| Compound | Space group | Theory | Result |
|---|---|---|---|
| Au$_4$Cu$_2$InZn | R$\bar{3}$m, no. 166 | r2SCAN meta-GGA | mean Bader charge (Cu) 0.33 e; mean Bader charge (Au) -0.55 e; mean Bader charge (Zn) 0.67 e; mean Bader charge (In) 0.87 e |
| AgAu$_6$Pd | P4/mmm, no. 123 | r2SCAN meta-GGA | mean Bader charge (Pd) 0.08 e; mean Bader charge (Ag) 0.31 e; mean Bader charge (Au) -0.07 e |
| Pt$_4$ScZn$_3$ | I4/mmm, no. 139 | r2SCAN meta-GGA | mean Bader charge (Sc) 1.68 e; mean Bader charge (Pt) -0.85 e; mean Bader charge (Zn) 0.57 e |
| NaAlTe2 | I4/mcm | r2SCAN+rVV10 | mean Bader charge (Na) 0.87 e; mean Bader charge (Al) 1.99 e; mean Bader charge (Te) -1.43 e |
| AuMg$_{23}$Y$_6$ | Fm$\bar{3}$m, no. 225 | r2SCAN meta-GGA | mean Bader charge (Y) 1.40 e; mean Bader charge (Mg) -0.26 e; mean Bader charge (Au) -2.55 e |
| RhTeY$_2$ | R3m, no. 160 | r2SCAN+rVV10 | mean Bader charge (Y) 1.69 e; mean Bader charge (Rh) -2.05 e; mean Bader charge (Te) -1.33 e |
| RaAsH | R3m | r2SCAN+rVV10 | mean Bader charge (Ra) 1.42 e; mean Bader charge (As) -1.05 e; mean Bader charge (H) -0.37 e |
| Br$_3$I$_4$Ta$_3$Te | P3m1, no. 156 | r2SCAN+rVV10 | mean Bader charge (Ta) 1.36 e; mean Bader charge (Te) -0.48 e; mean Bader charge (I) -0.49 e; mean Bader charge (Br) -0.54 e |
| Zr6PtC4 | Cmcm | r2SCAN meta-GGA | mean Bader charge (Zr) 1.79 e; mean Bader charge (Pt) -2.30 e; mean Bader charge (C) -2.11 e |
| Ti2TaNbC4 | P2/m | r2SCAN meta-GGA | mean Bader charge (Ti) 1.78 e; mean Bader charge (Ta) 2.04 e; mean Bader charge (Nb) 1.88 e; mean Bader charge (C) -1.87 e |
| C$_4$NO$_3$Ti$_8$ | R$\bar{3}$m, no. 166 | r2SCAN meta-GGA | mean Bader charge (Ti) 1.77 e; mean Bader charge (C) -2.00 e; mean Bader charge (O) -1.45 e; mean Bader charge (N) -1.81 e |
| Ge$_2$La$_2$Pt | C2/m, no. 12 | r2SCAN meta-GGA | mean Bader charge (La) 1.52 e; mean Bader charge (Pt) -1.38 e; mean Bader charge (Ge) -0.83 e |